Calculated properties

[RPA+ on r²SCAN's orbitals] zinc blende ZnTe, Ca interstitial migration, q=+2 (remark: this method missed its lab check): migration barrier in all three dimensions = 1.37 eV
[CCSD(T) embedded in RPA+] tetragonal ZrO₂, diffusion of the F_O-V_O complex, q=+3 (remark: The guest and the vacancy have formal charges of one sign, so they may repel, and be kept together only by the definition; this method missed its lab check): barrier height for (0 0 1) in-plane migration = 0.61 eV
[HSE06] β-Ga₂O₃, Cr interstitial migration, q=+3, unpaired electrons: 3 (remark: In r2SCAN a form with the displaced host atom further from the guest, or the host further rearranged, lies up to 0.3 eV below the lowest compact form; By the program's test, r2SCAN's top is a crossing of two electronic states, and not a smooth saddle; this method missed its lab check): migration energy barrier in the [0 0 1] direction = 1.37 eV
[r²SCAN] orthorhombic Si₂N₂O (space group Cmc2₁), Fe interstitial migration, q=+2, unpaired electrons: 4: energy barrier for migration along [0 0 1] = 0.64 eV
[r²SCAN] La2O3 (space group P-3m1), Ca migration by the vacancy mechanism, hexagonal, on La's site, paired with a vacancy of La, charge -4 (remark: The guest and the vacancy have formal charges of one sign, so they may repel, and be kept together only by the definition): migration energy for two-dimensional diffusion in the (0 0 1) plane = 1.61 eV, highest transition-state energy among solute hops = 1.61 eV, upper bound on the 3D migration barrier = 1.68 eV
[HSE06] zinc blende GaAs, diffusion of the S_As-V_As complex, q=+2 (remark: The guest and the vacancy have formal charges of one sign, so they may repel, and be kept together only by the definition; this method missed its lab check): migration barrier in all three dimensions = 2.33 eV
[r²SCAN] BeO (space group P63mc), Ta migration by the interstitial mechanism, wurtzite, charge +5 (remark: r2SCAN's barrier changed by +0.32 eV from the smaller supercell to the larger, so it may not be converged in the cell's size; In r2SCAN another form that isn't compact lies up to 0.2 eV below the one that the barrier counts from): migration energy for two-dimensional diffusion in the (0 0 1) plane = 2.13 eV, upper bound on the 3D migration barrier = 2.27 eV
[CCSD(T) embedded in RPA+] wurtzite AlN, Li interstitial migration, q=+1 (remark: this method missed its lab check): migration energy barrier in the [0 0 1] direction = 1.46 eV
[r²SCAN on a learned potential's paths] ilmenite-type CuVO₃ (space group R-3), Cu interstitial migration, ion charge: 1, path: the easiest: E_m = 0.05 eV
[RPA+ on HSE06's orbitals] Si, Sn migration by the interstitial mechanism, diamond-cubic, charge 0 (remark: In r2SCAN a form with the displaced host atom further from the guest, or the host further rearranged, lies up to 0.1 eV below the lowest compact form): migration barrier in all three dimensions = 0.53 eV
[r²SCAN] garnet Y₃Al₅O₁₂, Fe interstitial migration, q=+3, unpaired electrons: 5 (remark: this method missed its lab check): migration barrier in all three dimensions = 0.91 eV
[HSE06] BAs, P migration by the interstitial mechanism, zinc-blende, charge +1 (remark: this method missed its lab check): migration barrier in all three dimensions = 1.32 eV
[HSE06] Sc2O3, Fe migration by the interstitial mechanism, bixbyite, charge +3, unpaired electrons: 5 (remark: this method missed its lab check): migration barrier in all three dimensions = 1.60 eV
[r²SCAN] fcc Pt (space group Fm-3m), H interstitial migration: energy barrier for three-dimensional migration = 0.11 eV
[r²SCAN] wurtzite GaN, diffusion of the Al_Ga-V_Ga complex, q=-3 (remark: this method missed its lab check): barrier height for (0 0 1) in-plane migration = 2.23 eV
[HSE06] wurtzite ZnO (space group P6₃mc), C interstitial migration, q=+2: migration energy for two-dimensional diffusion in the (0 0 1) plane = 1.29 eV
[RPA+ on HSE06's orbitals] rock salt MgO, diffusion of the Al_Mg-V_Mg complex, q=-1 (remark: this method missed its lab check): migration barrier in all three dimensions = 2.22 eV
[HSE06] ordered zinc blende InGaAs₂, Al interstitial migration, q=+3: barrier height for (0 0 1) in-plane migration = 1.22 eV
[RPA+ on HSE06's orbitals] HfSiO4, S migration by the vacancy mechanism, zircon-type, on O's site, paired with a vacancy of O, charge +2 (remark: this method missed its lab check): migration barrier in all three dimensions = 2.53 eV
[r²SCAN] 4H-SiC (space group P6₃mc), diffusion of the Bi_Si-V_Si complex, q=-2, unpaired electrons: 1: migration energy for two-dimensional diffusion in the (0 0 1) plane = 3.15 eV, highest transition-state energy among solute hops = 1.51 eV, upper bound on the 3D migration barrier = 4.21 eV
[HSE06] diamond-cubic C (space group Fd-3m), Pd interstitial migration, q=0: energy barrier for three-dimensional migration = 3.88 eV
[r²SCAN on a learned potential's paths] ε-In₂S₃, S interstitial migration, path: the easiest: E_m = 0.39 eV
[r²SCAN+U on a learned potential's paths] sarcopside-type Ni₃(PO₄)₂, vacancy-mediated Ni self-diffusion, ion charge: 2, path: the easiest: E_m = 1.50 eV
[RPA+ on r²SCAN's orbitals] diamond-cubic Ge, Be interstitial migration, q=+2: migration barrier in all three dimensions = 0.12 eV
[r²SCAN] tetragonal SnO (space group P4/nmm), Pd interstitial migration, q=0: migration energy for two-dimensional diffusion in the (0 0 1) plane = 0.59 eV, upper bound on the 3D migration barrier = 2.45 eV
[HSE06] corundum Al₂O₃ (space group R-3c), Si interstitial migration, q=0: migration energy for two-dimensional diffusion in the (0 0 1) plane = 2.21 eV
[r²SCAN on a learned potential's paths] α-MoSi2 (space group I4/mmm), Si migration by the vacancy mechanism, path: the easiest: E_m = 0.62 eV
[r²SCAN] rhombohedral LiTaO₃ (space group R3c), Ga interstitial migration, q=+3: migration energy for two-dimensional diffusion in the (0 0 1) plane = 2.52 eV, upper bound on the 3D migration barrier = 2.60 eV
[r²SCAN] β-Si₃N₄ (space group P6₃/m), Zr interstitial migration, q=+2, unpaired electrons: 2: energy barrier for migration along [0 0 1] = 0.73 eV
[HSE06] zinc blende ZnS (space group F-43m), Ga interstitial migration, q=+3: energy barrier for three-dimensional migration = 2.14 eV
[HSE06 on a learned potential's paths] 2H-YCuO₂ (space group P6₃/mmc), vacancy-mediated Cu self-diffusion, ion charge: 1, path: the easiest: E_m = 1.57 eV
[r²SCAN on a learned potential's paths] 2H-Ag, Ag interstitial migration, path: the easiest: E_m = 0.05 eV